First-principles data

Sb at the Σ3 (110) twist grain boundary in bcc Mo, one solute atom per 0.84 nm²; PBEsol (remark: only its sign in r2SCAN was checked against measurements); Rice-Wang change in the work of separation per solute atom (negative if embrittling) (solute at its most stable site on either fracture surface): -2.47 eV
molybdenum silicide (Mo3Si) (space group Pm-3n), one S atom captured by the Mo monovacancy, S next to 6 Mo and 3 Si, including the vacancy's formation, S taken from S2 gas, removed Mo referred to the pure element; PBEsol on rescaled r²SCAN geometries (remark: not checked against measurements); solution energy (without zero-point energy): 0.97 eV; solution energy (with zero-point energy from r2SCAN): 1.00 eV